First-principles data

Compound  Case  Functional  Remark  Calculated mean energy of the majority-spin impurity band in the gap (above the valence band edge) [eV]  Calculated bottom of the majority-spin impurity band in the gap (above the valence band edge) [eV]  Calculated top of the majority-spin impurity band in the gap (above the valence band edge) [eV]  Filling of the majority-spin impurity band in the gap [%]  Share on In of the majority-spin impurity band in the gap [%]  Share on In's neighbors of the majority-spin impurity band in the gap [%]
4H-SiC (space group P6₃mc) with 0.781% of the C atoms replaced by In (3.8×10²⁰ cm⁻³)  neutral dopant in a periodic supercell, hexagonal site with 4 Si neighbors, undoped r2SCAN lattice parameters, 3m site symmetry, without SOC  LAK on r²SCAN geometries  not checked against measurements; another form is close in energy, and other methods may prefer it  1.25  1.10  1.52  100  32  26